orthorhombic LaO3Sc by an optimally tuned hybrid (PBE-based, with a spin-orbit correction) → calculated optimally tuned hybrid-functional separation between the lowest direct gap and the fundamental gap 0.00 eV
AlCsO2 [Fd-3m] by an optimally tuned hybrid (PBE-based, with a spin-orbit correction) → calculated optimally tuned hybrid-functional separation between the lowest direct gap and the fundamental gap 0.00 eV
wolframite-type InNbO4 by an optimally tuned hybrid (PBE-based, with a spin-orbit correction) → calculated optimally tuned hybrid-functional separation between the lowest direct gap and the fundamental gap 0.11 eV
YBO3 [Cmcm] by an optimally tuned hybrid (PBE-based, with a spin-orbit correction) → calculated optimally tuned hybrid-functional separation between the lowest direct gap and the fundamental gap 0.04 eV
Ca2N8Si5 [Cc] by an optimally tuned hybrid (PBE-based) → calculated optimally tuned hybrid-functional separation between the lowest direct gap and the fundamental gap 0.22 eV, SR exact-exchange weight from optimal tuning 28.2 %, spread of the WF selected for tuning 1.48 Å²
TlZnGaO4 [R3m] by an optimally tuned hybrid (PBE-based, with a spin-orbit correction) → calculated optimally tuned hybrid-functional separation between the lowest direct gap and the fundamental gap 0.00 eV
Ag2CdSiSe3S [Cm] by an optimally tuned hybrid (PBE-based, with a spin-orbit correction) → calculated optimally tuned hybrid-functional separation between the lowest direct gap and the fundamental gap 0.11 eV
ZnWO4 [P2/c] by an optimally tuned hybrid (PBE-based, with a spin-orbit correction) → calculated optimally tuned hybrid-functional separation between the lowest direct gap and the fundamental gap 0.03 eV
Ca(SH)I [P63mc] by an optimally tuned hybrid (PBE-based, with a spin-orbit correction) → calculated optimally tuned hybrid-functional separation between the lowest direct gap and the fundamental gap 0.42 eV
Ag3AsSe4 [Pmn21] by an optimally tuned hybrid (PBE-based, with a spin-orbit correction) → calculated optimally tuned hybrid-functional separation between the lowest direct gap and the fundamental gap 0.02 eV
Sc2MoO6 [P42/mnm] by an optimally tuned hybrid (PBE-based, with a spin-orbit correction) → calculated optimally tuned hybrid-functional separation between the lowest direct gap and the fundamental gap 0.00 eV
InSe2Y [R-3m] by an optimally tuned hybrid (PBE-based, with a spin-orbit correction) → calculated optimally tuned hybrid-functional separation between the lowest direct gap and the fundamental gap 0.88 eV
AlCuSe4Zn2 [I-42m] by an optimally tuned hybrid (PBE-based, with a spin-orbit correction) → calculated optimally tuned hybrid-functional separation between the lowest direct gap and the fundamental gap 0.00 eV
AlAs2K2Li [Ibam] by an optimally tuned hybrid (PBE-based, with a spin-orbit correction) → calculated optimally tuned hybrid-functional separation between the lowest direct gap and the fundamental gap 0.05 eV
stillwellite-type BLaO5Si [P31] by an optimally tuned hybrid (PBE-based, with a spin-orbit correction) → calculated optimally tuned hybrid-functional separation between the lowest direct gap and the fundamental gap 0.00 eV
Al5As3Se3 [Pmm2] by an optimally tuned hybrid (PBE-based, with a spin-orbit correction) → calculated optimally tuned hybrid-functional separation between the lowest direct gap and the fundamental gap 0.00 eV
stannite Cu2CdSiTe4 [I-42m] by an optimally tuned hybrid (PBE-based, with a spin-orbit correction) → calculated optimally tuned hybrid-functional separation between the lowest direct gap and the fundamental gap 0.05 eV
N6OP4 [Pnnm] by an optimally tuned hybrid (PBE-based) → calculated optimally tuned hybrid-functional separation between the lowest direct gap and the fundamental gap 0.33 eV, SR exact-exchange weight from optimal tuning 30.7 %, spread of the WF selected for tuning 1.17 Å²
AlO2Rb [Fd-3m] by an optimally tuned hybrid (PBE-based, with a spin-orbit correction) → calculated optimally tuned hybrid-functional separation between the lowest direct gap and the fundamental gap 0.00 eV
AlO6Sc3 [R-3] by an optimally tuned hybrid (PBE-based) → calculated optimally tuned hybrid-functional separation between the lowest direct gap and the fundamental gap 0.04 eV, SR exact-exchange weight from optimal tuning 28.5 %, spread of the WF selected for tuning 1.03 Å²
CsH4N2O2P [P43212] by an optimally tuned hybrid (PBE-based, with a spin-orbit correction) → calculated optimally tuned hybrid-functional separation between the lowest direct gap and the fundamental gap 0.00 eV
O6P2Sr [P21/c] by an optimally tuned hybrid (PBE-based, with a spin-orbit correction) → calculated optimally tuned hybrid-functional separation between the lowest direct gap and the fundamental gap 0.00 eV
hexagonal La2O2S [P-3m1] by an optimally tuned hybrid (PBE-based, with a spin-orbit correction) → calculated optimally tuned hybrid-functional separation between the lowest direct gap and the fundamental gap 0.34 eV
Ge2N3Na [Cmc21] by an optimally tuned hybrid (PBE-based, with a spin-orbit correction) → calculated optimally tuned hybrid-functional separation between the lowest direct gap and the fundamental gap 0.13 eV